Q: What does r2SCAN+rVV10 give for a single Cl atom on free-standing single-layer 1H-WS2 with a monovacancy in the upper S plane (incident from below, resting where it lands)?
A: The height above the sheet's mid-plane is -4.04 Å, the Bader charge q on the Cl atom is -0.36 e, the m_Cl within the PAW augmentation sphere is 0.39 μB, the closest Cl···S contact distance between guest and sheet is 2.47 Å, the largest sheet-atom displacement is 0.09 Å and the total magnetization is 1 μB.